compound & space group & method & result \\
\hline
orthorhombic Cs$_2$LiCrS$_4$ & Fddd, no. 70 & r2SCAN+rVV10 & mean Bader charge (Cs) 0.83 e; mean Bader charge (Li) 0.87 e; mean Bader charge (Cr) 1.36 e; mean Bader charge (S) -0.97 e \\
orthorhombic ZrWAl & Imma, no. 74 & r2SCAN & mean Bader charge (Zr) 1.34 e; mean Bader charge (W) -2.33 e; mean Bader charge (Al) 0.99 e \\
BaAg5Cd & I-4m2 & r2SCAN & mean Bader charge (Ba) 1.25 e; mean Bader charge (Ag) -0.29 e; mean Bader charge (Cd) 0.18 e \\
tetragonal SrMnSb$_2$ & P4/nmm, no. 129 & r2SCAN+rVV10 & mean Bader charge (Sr) 1.40 e; mean Bader charge (Mn) 0.62 e; mean Bader charge (Sb) -1.01 e \\
monoclinic Mg$_5$MnCl$_{12}$ & C2/m, no. 12 & r2SCAN+U+rVV10 & mean Bader charge (Mg) 1.74 e; mean Bader charge (Mn) 1.45 e; mean Bader charge (Cl) -0.84 e \\
Y2MgPdO6 & P21/c & r2SCAN & mean Bader charge (Y) 2.25 e; mean Bader charge (Mg) 1.75 e; mean Bader charge (Pd) 1.46 e; mean Bader charge (O) -1.28 e \\
monoclinic TlPuGeS$_3$ & P2$_1$/m, no. 11 & r2SCAN+rVV10 & mean Bader charge (Tl) 0.63 e; mean Bader charge (Pu) 1.79 e; mean Bader charge (Ge) 0.75 e; mean Bader charge (S) -1.06 e \\
KAlTe2 & C2/c & r2SCAN+rVV10 & mean Bader charge (K) 0.82 e; mean Bader charge (Al) 2.02 e; mean Bader charge (Te) -1.42 e \\
orthorhombic PdGe & - & r2SCAN & mean Bader charge (Pd) -0.36 e; mean Bader charge (Ge) 0.36 e \\
monoclinic BiNbSe & C2/m, no. 12 & r2SCAN & mean Bader charge (Bi) -0.11 e; mean Bader charge (Nb) 1.05 e; mean Bader charge (Se) -0.94 e \\
Nd6N3S4Cl & Pnma & r2SCAN & mean Bader charge (Nd) 1.92 e; mean Bader charge (N) -1.74 e; mean Bader charge (S) -1.35 e; mean Bader charge (Cl) -0.84 e \\
tetragonal Y$_5$Bi$_4$Te & I4/m, no. 87 & r2SCAN+rVV10 & mean Bader charge (Y) 1.70 e; mean Bader charge (Bi) -1.75 e; mean Bader charge (Te) -1.49 e \\
Co3Ni4Ir & C2/m & r2SCAN & mean Bader charge (Co) 0.18 e; mean Bader charge (Ni) -0.01 e; mean Bader charge (Ir) -0.53 e \\
monoclinic Na$_4$MnGe$_2$Se$_6$ & C2, no. 5 & r2SCAN & mean Bader charge (Na) 0.86 e; mean Bader charge (Mn) 1.21 e; mean Bader charge (Ge) 0.81 e; mean Bader charge (Se) -1.04 e \\
triclinic Fe$_2$OsCl$_8$ & P1, no. 1 & r2SCAN+U+rVV10 & mean Bader charge (Fe) 1.35 e; mean Bader charge (Os) 1.51 e; mean Bader charge (Cl) -0.52 e \\
rhombohedral RbYbS$_2$ & R$\bar{3}$m, no. 166 & r2SCAN+rVV10 & mean Bader charge (Rb) 0.80 e; mean Bader charge (Yb) 1.88 e; mean Bader charge (S) -1.34 e \\
monoclinic Cs$_6$Ag$_2$Br$_3$Cl & C2/m, no. 12 & r2SCAN+rVV10 & mean Bader charge (Cs) 0.80 e; mean Bader charge (Ag) -0.71 e; mean Bader charge (Br) -0.84 e; mean Bader charge (Cl) -0.87 e \\
tetragonal Sr$_2$CaPd$_4$Zn$_3$ & P$\bar{4}$m2, no. 115 & r2SCAN & mean Bader charge (Sr) 1.39 e; mean Bader charge (Ca) 1.28 e; mean Bader charge (Pd) -0.98 e; mean Bader charge (Zn) -0.04 e \\
monoclinic Ca$_2$UPuN$_4$ & P2/m, no. 10 & r2SCAN & mean Bader charge (Ca) 1.44 e; mean Bader charge (U) 2.26 e; mean Bader charge (Pu) 1.83 e; mean Bader charge (N) -1.75 e \\
trigonal Pt$_2$InSe$_3$ & P$\bar{3}$m1, no. 164 & r2SCAN & mean Bader charge (Pt) -0.10 e; mean Bader charge (In) 0.81 e; mean Bader charge (Se) -0.20 e \\
monoclinic CaC$_2$O$_4$ & C2/m, no. 12 & r2SCAN & mean Bader charge (Ca) 1.67 e; mean Bader charge (C) 1.76 e; mean Bader charge (O) -1.30 e \\
hexagonal Sc$_2$Fe$_3$Pt & P6$_3$/mmc, no. 194 & r2SCAN & mean Bader charge (Sc) 1.50 e; mean Bader charge (Fe) -0.35 e; mean Bader charge (Pt) -1.96 e \\
orthorhombic Au$_4$Zn$_8$Ga & Pmm2, no. 25 & r2SCAN & mean Bader charge (Au) -0.64 e; mean Bader charge (Zn) 0.29 e; mean Bader charge (Ga) 0.29 e \\
Ti5Tc4Cu & P4/mmm & r2SCAN & mean Bader charge (Ti) 1.29 e; mean Bader charge (Tc) -1.34 e; mean Bader charge (Cu) -1.07 e \\
intermetallic ScTaNi2Sn2 & Pmn21 & r2SCAN & mean Bader charge (Sc) 1.54 e; mean Bader charge (Ta) 1.23 e; mean Bader charge (Ni) -1.10 e; mean Bader charge (Sn) -0.28 e \\
La4RuAu3 & Pm & r2SCAN & mean Bader charge (La) 1.37 e; mean Bader charge (Ru) -1.35 e; mean Bader charge (Au) -1.37 e \\
YAg5 & C2/m & r2SCAN & mean Bader charge (Y) 1.72 e; mean Bader charge (Ag) -0.34 e \\
rhombohedral Cd$_2$FePuO$_6$ & R$\bar{3}$, no. 148 & r2SCAN+U & mean Bader charge (Cd) 1.30 e; mean Bader charge (Fe) 1.98 e; mean Bader charge (Pu) 2.59 e; mean Bader charge (O) -1.20 e \\
KBi2Cl7 & P-1 & r2SCAN+rVV10 & mean Bader charge (K) 0.89 e; mean Bader charge (Bi) 1.76 e; mean Bader charge (Cl) -0.63 e \\
triclinic KGe$_2$SbBr$_8$ & P$\bar{1}$, no. 2 & r2SCAN+rVV10 & mean Bader charge (K) 0.84 e; mean Bader charge (Ge) 1.02 e; mean Bader charge (Sb) 1.43 e; mean Bader charge (Br) -0.54 e \\
monoclinic LaYMo$_2$C$_3$ & Cm, no. 8 & r2SCAN & mean Bader charge (La) 1.49 e; mean Bader charge (Y) 1.73 e; mean Bader charge (Mo) 0.92 e; mean Bader charge (C) -1.69 e \\
Ag2As3 & C2/m & r2SCAN & mean Bader charge (Ag) 0.12 e; mean Bader charge (As) -0.08 e \\